Computed values

We ran DFT-HSE06 on KCl₅ (potassium chloride) in Cm and found that its calculated band gap is 3.55 eV.

When NaAu₃O₄ (sodium gold oxide) in Pm3̄n is calculated with DFT-r2SCAN, the calculated band gap is 0.00 eV.